{"formula": "freestanding (011)-oriented Hf0.5Zr0.5O2 thin film 8 cation layers thick, cut from the ferroelectric orthorhombic Pca2_1 phase", "case": "polar axis c, Hf and Zr in alternate planes, with 3 × (O replaced by 2 F) on each face per 37 Å² cell", "xc": "r2SCAN+rVV10", "remark": "not checked against measurements", "cation layer 7 effective coordination number (layers numbered from the +P face)": 6.9, "cation layer 8 effective coordination number (layers numbered from the +P face)": 5.8}
{"formula": "freestanding (011)-oriented HfO2 thin film 8 cation layers thick, cut from the ferroelectric orthorhombic Pca2_1 phase", "case": "polar axis c, with 5 H2O taken up on each face per 37 Å² cell", "xc": "r2SCAN+rVV10", "remark": "not checked against measurements", "cation layer 7 effective coordination number (layers numbered from the +P face)": 6.7, "cation layer 8 effective coordination number (layers numbered from the +P face)": 6.5}
{"formula": "freestanding (001)-oriented ZrO2 thin film 12 cation layers thick, cut from the ferroelectric orthorhombic Pca2_1 phase", "case": "polar axis c, with 1 × (F⁻ added on the positive face and O replaced by F on the negative face) per 27 Å² cell", "xc": "r2SCAN+rVV10", "remark": "not checked against measurements", "cation layer 7 effective coordination number (layers numbered from the +P face)": 6.8, "cation layer 8 effective coordination number (layers numbered from the +P face)": 6.8, "cation layer 9 effective coordination number (layers numbered from the +P face)": 6.8, "cation layer 10 effective coordination number (layers numbered from the +P face)": 6.8, "cation layer 11 effective coordination number (layers numbered from the +P face)": 6.6, "cation layer 12 effective coordination number (layers numbered from the +P face)": 5.7}